Calculated properties

crystal, space group, case, method, remark, "surface binding energy per adsorbed O atom with respect to ½ O2 (negative if favourable, not ZPE-corrected) [eV]"
cubic Ag, Fm-3m, "free-standing (111) nanofilm (thickness 0.71 nm), 3-atomic-layer slab, ordered O adsorption on the top side at a coverage of 6.9 × 10¹⁴ atoms/cm²", RPBE on rescaled r²SCAN geometries, not checked against measurements, 0.26